- Cu5Zn4 (I4/mmm): r2SCAN meta-GGA minimum Cu–Zn interatomic distance 2.51 Å
- Nb2O2(SO4)3 (Pna21): r2SCAN meta-GGA minimum S–O interatomic distance 1.42 Å, minimum Nb–O interatomic distance 1.68 Å
- ordered CuSn0.5Ge0.5As2 (I-4): r2SCAN meta-GGA minimum Cu–As interatomic distance 2.35 Å, minimum Ge–As interatomic distance 2.45 Å, minimum Sn–As interatomic distance 2.64 Å
- Fe2Pd6Al (Fmmm): r2SCAN meta-GGA minimum Fe–Pd interatomic distance 2.57 Å, minimum Pd–Al interatomic distance 2.57 Å
- KIr(PO4)2 (C2/m): r2SCAN meta-GGA minimum P–O interatomic distance 1.48 Å, minimum Ir–O interatomic distance 1.94 Å, minimum K–O interatomic distance 2.78 Å
- NdOI (P4/nmm): r²SCAN+rVV10 minimum Nd–O interatomic distance 2.34 Å, minimum Nd–I interatomic distance 3.43 Å
- KAgTcBr6 (P-31c): r²SCAN+rVV10 minimum Tc–Br interatomic distance 2.52 Å, minimum Ag–Br interatomic distance 2.85 Å, minimum K–Br interatomic distance 3.20 Å
- NaSbI4 (C2/m): r²SCAN+rVV10 minimum Sb–I interatomic distance 3.00 Å, minimum Na–I interatomic distance 3.11 Å
- Sc2Fe5AlB2 (P4/mbm): r2SCAN meta-GGA minimum Fe–B interatomic distance 2.13 Å, minimum Sc–B interatomic distance 2.49 Å, minimum Fe–Al interatomic distance 2.59 Å
- Ti6CrSb2 (P-62m): r2SCAN meta-GGA minimum Ti–Cr interatomic distance 2.47 Å, minimum Ti–Sb interatomic distance 2.83 Å
- YAg2In (P63/mmc): r2SCAN meta-GGA shortest Ag–Ag bond length 2.85 Å, minimum Ag–In interatomic distance 2.86 Å, minimum Y–Ag interatomic distance 3.06 Å
- Tb3AlC (Pm-3m): r2SCAN meta-GGA minimum Tb–C interatomic distance 2.45 Å, minimum Tb–Al interatomic distance 3.47 Å
- AgPu(SO4)2 (C2/m): r2SCAN meta-GGA minimum S–O interatomic distance 1.44 Å, minimum Ag–O interatomic distance 2.39 Å, minimum Pu–O interatomic distance 2.39 Å
- Li3Y2PuTe6 (C2/m): r²SCAN+rVV10 minimum Li–Te interatomic distance 3.00 Å, minimum Y–Te interatomic distance 3.08 Å, minimum Pu–Te interatomic distance 3.12 Å
- samarium cobaltate perovskite: r²SCAN+U minimum Co–O interatomic distance 1.92 Å, minimum Sm–O interatomic distance 2.30 Å
- Co2NiCuN (P4/mmm): r2SCAN meta-GGA minimum Co–N interatomic distance 1.86 Å, minimum Ni–N interatomic distance 1.87 Å, minimum Ni–Cu interatomic distance 2.63 Å
- Sn (elemental tin) (P6/mmm): r2SCAN meta-GGA shortest Sn–Sn bond length 3.02 Å
- TaRu5Si4 (P4/mmm): r2SCAN meta-GGA minimum Ru–Si interatomic distance 2.45 Å, minimum Ta–Ru interatomic distance 2.81 Å
- Tl (elemental thallium) (Im-3m): r2SCAN meta-GGA shortest Tl–Tl bond length 3.39 Å
- Y8NSe3S3 (R-3m): r2SCAN meta-GGA minimum Y–N interatomic distance 2.48 Å, minimum Y–S interatomic distance 2.69 Å, minimum Y–Se interatomic distance 2.87 Å
- LiYPaS4 (Imma): r²SCAN+rVV10 minimum Li–S interatomic distance 2.55 Å, minimum Pa–S interatomic distance 2.72 Å, minimum Y–S interatomic distance 2.73 Å
- ordered Mg0.5Zn0.5TiPd2 (R-3m): r2SCAN meta-GGA minimum Ti–Pd interatomic distance 2.65 Å, minimum Pd–Zn interatomic distance 2.68 Å, minimum Mg–Pd interatomic distance 2.71 Å
- MgGa2P2 (P63/mmc): r2SCAN meta-GGA minimum Ga–P interatomic distance 2.40 Å, minimum Mg–P interatomic distance 2.74 Å
- Y2IrCu (P21/m): r2SCAN meta-GGA minimum Ir–Cu interatomic distance 2.63 Å, minimum Y–Ir interatomic distance 2.90 Å